r2SCAN meta-GGA gives an In dopant on a Ge site (InGe) in copper germanium sulfide [Imm2] (1 of 5 replaced) a lattice constant a of 3.733 Å, a lattice constant b of 11.20 Å, a lattice constant c of 5.333 Å, a mean distance from the doped site to its 4 nearest neighbours of 2.476 Å and a change in volume per atom of 1.575 %.
r2SCAN meta-GGA predicts that La2Ir4RhGe3 [C222] has a lattice constant a of 6.003 Å, a lattice constant b of 6.004 Å and a lattice constant c of 10.37 Å.
r2SCAN meta-GGA gives a Pb dopant on a Mo site (PbMo) in Ni2Ru2Mo [I4mm] (1 of 5 replaced) a lattice constant a of 2.670 Å, a lattice constant c of 18.30 Å, a mean distance from the doped site to its 12 nearest neighbours of 2.792 Å and a change in volume per atom of 2.355 %.
r2SCAN meta-GGA gives Ga2Sc4CN [P-3m1] a lattice constant a of 3.263 Å and a lattice constant c of 14.25 Å.
r2SCAN meta-GGA predicts that Ni2Co5Ge4 [P3m1] has a lattice constant a of 3.958 Å and a lattice constant c of 9.898 Å.
r2SCAN meta-GGA gives Ge substituting for O in rutile SnO2 [P42/mnm] (6.25% Ge) a lattice constant a of 4.906 Å, a lattice constant c of 3.277 Å, a mean distance from the doped site to its 3 nearest neighbours of 2.432 Å and a change in volume per atom of 8.152 %.
DFT (PBEsol) gives a Si dopant on an Al site (SiAl) (site 1 of 4) in Al4Cu5Ni [P3m1] (x_Si = 25%) a lattice constant a of 2.649 Å, a lattice constant c of 20.92 Å, a mean distance from the doped site to its 12 nearest neighbours of 2.650 Å and a change in volume per atom of -1.709 %.
r2SCAN meta-GGA gives a Sb dopant on a Ti site (SbTi) in NiAs-type titanium monoselenide [P63/mmc] (1 of 18 replaced) a lattice constant a of 3.480 Å, a lattice constant c of 6.810 Å and a change in volume per atom of 3.849 %.
r2SCAN meta-GGA gives Ag substituting for Si (next to 3 Co and 6 Ti) in TiCoSi [P-62m] (1 in 9) a lattice constant a of 6.128 Å, a lattice constant c of 3.586 Å, a mean distance from the doped site to its 9 nearest neighbours of 2.605 Å and a change in volume per atom of 1.983 %.
r2SCAN meta-GGA predicts that a W dopant on a Nb site (WNb) in Nb6Mg3O11 [P-3m1] (1 of 12 replaced) has a lattice constant a of 6.037 Å, a lattice constant c of 7.458 Å, a mean distance from the doped site to its 5 nearest neighbours of 2.100 Å and a change in volume per atom of -0.503 %.
r2SCAN meta-GGA predicts that a Na dopant on a Ti site (NaTi) in ZrGa2-type Al2Ti (1 of 12 replaced) has a lattice constant a of 3.939 Å, a lattice constant b of 12.11 Å, a lattice constant c of 4.005 Å, a mean distance from the doped site to its 12 nearest neighbours of 2.871 Å and a change in volume per atom of 1.303 %.
r2SCAN+D3(BJ) predicts that an As dopant on a S site (AsS) in SiSSe [P-1] (1 of 12 replaced) has a lattice constant a of 6.169 Å, a lattice constant b of 6.738 Å, a lattice constant c of 7.645 Å, a mean distance from the doped site to its 2 nearest neighbours of 2.352 Å and a change in volume per atom of 0.449 %.
r2SCAN meta-GGA gives barium zirconate [I4/mcm] a lattice constant a of 5.945 Å and a lattice constant c of 8.413 Å.
r2SCAN meta-GGA predicts that ordered Ta0.5Nb0.5P [Pc] has a lattice constant a of 4.709 Å, a lattice constant b of 9.418 Å, a lattice constant c of 6.185 Å and a β of the conventional cell of 112.4 °.
r2SCAN meta-GGA predicts that a Bi dopant on a Si site (BiSi) (next to 6 Pt and 3 Zr) in Pt4Zr3Si4 [C2/m] (1 of 12 replaced) has a lattice constant a of 7.953 Å, a lattice constant b of 13.26 Å, a lattice constant c of 4.075 Å, a mean distance from the doped site to its 9 nearest neighbours of 2.856 Å and a change in volume per atom of 3.281 %.
r2SCAN meta-GGA predicts that a Sn dopant on an Al site (SnAl) (next to 8 Al and 4 Ta) in Al5Ta4 [I4/mmm] (1 of 15 replaced) has a lattice constant a of 8.890 Å, a lattice constant c of 3.779 Å, a mean distance from the doped site to its 12 nearest neighbours of 2.901 Å and a change in volume per atom of 1.593 %.
r2SCAN meta-GGA gives a Pb dopant on a Bi site (PbBi) (next to 1 Bi, 6 Ca and 1 Zn) in Bi3Zn2Ca2 [P-1] (1 of 12 replaced) a lattice constant a of 4.568 Å, a lattice constant b of 8.762 Å, a lattice constant c of 10.50 Å, a mean distance from the doped site to its 8 nearest neighbours of 3.245 Å and a change in volume per atom of -0.318 %.
HSE06 hybrid DFT gives Sn substituting for Sc in a sheet of ScPS4 (1 in 6) a lattice constant a of 6.265 Å, a lattice constant b of 6.569 Å, a height between the outermost atoms of 4.992 Å, a mean distance from the doped site to its 7 nearest neighbours of 2.789 Å and a change in area per atom of 0.995 %.
HSE06 hybrid DFT predicts that magnesium titanate perovskite [Pnma] has a lattice constant a of 5.254 Å, a lattice constant b of 7.384 Å, a lattice constant c of 5.033 Å, a density of 4.088 g/cm³, a mean distance to the nearest neighbour of 1.963 Å and a mean distance from Ti to its 6 nearest neighbours of 1.948 Å. As measured, MgTiO3 (geikielite, ilmenite type, R-3) has a density of 3.896 g/cm³ (299 K, X-ray diffraction).
DFT (PBEsol) gives a Gd dopant on an Y site (GdY) in Ir3NbY2 [P63/mmc] (1 of 12 replaced) a lattice constant a of 5.552 Å, a lattice constant c of 8.239 Å, a mean distance from the doped site to its 16 nearest neighbours of 3.190 Å and a change in volume per atom of 0.060 %.
r2SCAN+D3(BJ) gives a Bi dopant on an In site (BiIn) (site 1 of 2) in In3Te4 [R-3m] (1 of 12 replaced) a lattice constant a of 4.295 Å, a lattice constant c of 41.12 Å, a mean distance from the doped site to its 6 nearest neighbours of 3.106 Å and a change in volume per atom of 1.159 %.
HSE06 hybrid DFT gives Fe substituting for Si in high-pressure clinoenstatite (MgSiO3) [C2/c] (12.5% Fe) a lattice constant a of 9.472 Å, a lattice constant b of 8.838 Å, a lattice constant c of 5.051 Å, a mean distance from the doped site to its 4 nearest neighbours of 1.783 Å and a change in volume per atom of 1.229 %.
r2SCAN meta-GGA gives Ga2Ti [I41/amd] a lattice constant a of 3.905 Å, a lattice constant c of 24.23 Å, a density of 6.736 g/cm³, a mean distance to the nearest neighbour of 2.662 Å and a shortest distance between two atoms of 2.633 Å. When it is measured, a = 3.929 Å (HfGa2 type).
r2SCAN meta-GGA predicts that Zr2GaN [P63/mmc] has a lattice constant a of 3.264 Å and a lattice constant c of 13.97 Å.
r2SCAN meta-GGA gives Co substituting for Ga in Zn3GaO4 [I-42m] (1 in 4) a lattice constant a of 4.587 Å, a lattice constant c of 9.151 Å, a mean distance from the doped site to its 4 nearest neighbours of 1.985 Å and a change in volume per atom of -0.741 %.
DFT (PBEsol) predicts that an Er dopant on a Mg site (ErMg) in magnesium cyanamide [R-3m] (1 of 16 replaced) has a lattice constant a of 3.286 Å, a lattice constant c of 14.20 Å, a mean distance from the doped site to its 6 nearest neighbours of 2.369 Å and a change in volume per atom of 1.867 %.
HSE06 hybrid DFT gives HfBi2FeO6 [P21/c] a lattice constant a of 5.567 Å, a lattice constant b of 6.036 Å, a lattice constant c of 9.523 Å, a density of 9.450 g/cm³, a mean distance to the nearest neighbour of 2.111 Å and a β of the conventional cell of 124.7 °.
r2SCAN meta-GGA gives Mg6Si2N [Fm-3m] a lattice constant a of 8.462 Å, a density of 2.368 g/cm³, a mean distance to the nearest neighbour of 2.286 Å and a shortest distance between two atoms of 2.085 Å.
r2SCAN meta-GGA gives Ca substituting for Y in YZrCo2 [P4/mmm] (1 in 8) a lattice constant a of 3.273 Å, a lattice constant c of 6.661 Å, a mean distance from the doped site to its 14 nearest neighbours of 3.119 Å and a change in volume per atom of -0.091 %.
HSE06 hybrid DFT gives Ca2Na4Ge2ICl11 [P1] (middle impurity pair) a lattice constant a of 10.20 Å, a lattice constant b of 10.37 Å, a lattice constant c of 10.32 Å and a shortest distance between the two I atoms of 4.201 Å.
r2SCAN meta-GGA gives a C dopant on a Zn site (CZn) in zinc blende ZnTe (1 of 16 replaced) a lattice constant a of 6.080 Å, a mean distance from the doped site to its 4 nearest neighbours of 2.454 Å and a change in volume per atom of -1.625 %.
r2SCAN meta-GGA gives Mn substituting for Nb in Nb [Im-3m] (1 in 54) a lattice constant a of 3.295 Å, a mean distance from the doped site to its 8 nearest neighbours of 2.755 Å and a change in volume per atom of -0.804 %.